CF3COOH on hydroxylated monoclinic ZrO2(-111) with 4.5 bridging OH per nm², intact molecule, surface coverage 0.75 nm^-2 by r²SCAN+rVV10 (remark: at best metastable, as a reacted form is lower in r2SCAN+rVV10; a bond of the surface opens) → shortest adsorbate–surface O–Zr distance 2.14 Å, shortest adsorbate–surface C–O distance 1.40 Å, minimum H···O distance of the O–H···O hydrogen bonds donated by the adsorbate 1.67 Å, largest C-O bond length change, adsorbed minus free molecule 0.144 Å, largest O-H bond length change, adsorbed minus free molecule 0.024 Å, largest C-F bond length change, adsorbed minus free molecule 0.011 Å